Calculated properties

crystal, functional, remark, Zn–V pair migration energy along [1-10] (Rh sites) [eV], Zn–V pair migration energy along [11-4] (Rh sites) [eV], Zn interstitial(cy) migration barrier along [1-10] [eV], Zn interstitial(cy) migration barrier along [11-4] [eV]
diffusion of zinc atoms along the Σ9 coincidence-site-lattice symmetric tilt boundary (221)[1-10] in fcc rhodium, PBEsol, the same calculation in r2SCAN missed its lab check, 1.14, 1.24, 0.86, 1.98